First-principles data

Within PBEsol + Boltzmann transport with a constant mean free path, Zr5Sn3N (space group P63/mcm) (r2SCAN structure) (remark: the same calculation in r2SCAN missed its lab check) is found to have an ordinary Hall coefficient for B ∥ a and ωcτ ≪ 1 at 295 K (RH < 0 for electrons) of 5.33 ×10⁻¹⁰ m³/C, a low-field ordinary RH (295 K, H ∥ c) of 5.63 ×10⁻¹⁰ m³/C and a directional mean of the ordinary Hall coefficient for ωcτ ≪ 1 at 295 K (RH < 0 for electrons) of 5.43 ×10⁻¹⁰ m³/C. Within binary-encounter-Bethe (BEB) theory on Hartree-Fock orbitals with an ωB97M-V threshold, gaseous HNCO (name: isocyanic acid) (remark: not checked against measurements) is found to have a total EI cross section (12 eV) of 0.0210 Å², a total EI cross section (15 eV) of 0.322 Å², a total EI cross section (20 eV) of 0.987 Å², a total EI cross section (30 eV) of 2.42 Å², a total EI cross section (50 eV) of 3.88 Å² and a total EI cross section (70 eV) of 4.40 Å². Within RPBE on rescaled r²SCAN geometries, a free-standing 1.24 nm thick (100) film of Au (space group Fm-3m) (6 atomic layers, 300 K, current along [001]) (remark: not checked against measurements) is found to have a G_ball/W of 12.8 G₀/nm, a conductance per unit cross-section in the ballistic limit of 0.786 ×10¹⁵ S/m², a ballistic conductance per unit area relative to bulk of 0.937 and a (σ/τ)/(σ/τ)_bulk at equal constant τ of 0.899. Within r²SCAN+rVV10//rev-vdW-DF2, the surface reaction Mo(PF)F_ads → MoF_ads + PF_ads over Mo(110) (remark: the same calculation in rev-vdW-DF2 missed its lab check) is found to have an activation energy from the adsorbed reactant of 0.94 eV. the third intermediate in the aqueous cleavage of the Si-O bond of Si(OH)F2-OH by H3PO4 (3 further explicit waters, etchant at 1 mol/L, associative path; at this point: adduct) was studied in B3LYP-D4/C-PCM, where its internuclear distance of the scissile Si–O bond to the leaving group equals 1.867 Å. Within transition-state theory on PBE0-D3(BJ), the gas-phase reaction WMe6 + H2O → WMe5(OH) + CH4 (remark: not checked against measurements; the barrier from the reactants' complex may be much higher) is found to have a log10(k_obs/s⁻¹) under pseudo-first-order conditions, 100 Pa co-reactant, 200 °C of -3.2, a log10(k_obs/s⁻¹) under pseudo-first-order conditions, 100 Pa co-reactant, 300 °C of -2.3 and a log10(k_obs/s⁻¹) under pseudo-first-order conditions, 100 Pa co-reactant, 400 °C of -1.7. C-site W (W_C) in β-silicon carbide (charge +4, W relaxed off the site, like an interstitial beside a vacancy, no free-carrier scattering) was studied in PBEsol (partly with r²SCAN force constants) + T-matrix and Boltzmann transport (remark: the same calculation in r2SCAN missed its lab check on dopants that give free carriers; the defect's scattering is probably a little low; may not be converged in the phonon mesh), where its κ_lat(300 K) at a defect concentration of 1×10¹⁷ cm⁻³ equals 475 W/(m·K), its κ_lat(300 K) at a defect concentration of 1×10¹⁸ cm⁻³ equals 427 W/(m·K), its phononic thermal conductivity at room temperature with 1 × 10¹⁹ defects per cubic centimetre equals 267 W/(m·K) and its lattice thermal conductivity at room temperature for a defect concentration of 1 × 10²⁰ cm⁻³ equals 92.1 W/(m·K). Within PBEsol + Landauer transport, Mg substituting for Al at the Σ5 (210)[001] symmetric tilt grain boundary in L12 Al3Sc (2.68 solute atoms per nm²) (remark: the same calculation in r2SCAN missed its lab check on pure metals' clean boundaries; may not be converged) is found to have an additional specific resistance due to the solute of 0.26 fΩ m², a resistance-area product of 1.74 fΩ m², an average probability of electron reflection of 50.2 % and a Landauer conductance per unit area of 0.2881 ×10¹⁵ S/m².